Computed values

Q: What does LAK give for HfZrTiSiO8 (Imm2, no. 44) (remark: doubtful: it includes the strain energy of another functional's geometry)?
A: The energy of mixing from HfZrTi2O8 and HfZrSi2O8 in the Imm2 structure is 3.880 meV/atom.